First-principles data

We ran DFT-r2SCAN on Mg<sub>2</sub>WN<sub>3</sub> (space group C2/c) and found that its cell volume per atom is 12 Å^3/atom.
We ran DFT-r2SCAN on LaMgIn<sub>2</sub> (space group Fm-3m) and found that its cell volume per atom is 27 Å^3/atom.